We ran HSE06 on monoclinic LaSeO3F(001) (space group No. 11) (slab thickness = 20.1 Å) and found that its theoretical band gap is 5.17 eV.
When orthorhombic Hf2ZrTiN2(010) (space group No. 38) (slab thickness = 11.2 Å) is calculated with MS-PBEl, the theoretical band gap is 0.00 eV.
When tetragonal CdHg2ZnS4(100) (space group No. 121) (slab thickness = 8.6 Å) is calculated with GGA-PBEsol, the theoretical band gap is 0.99 eV.
We ran HSE12s on orthorhombic thallium triiodide (space group No. 62) and found that its theoretical band gap is 2.58 eV.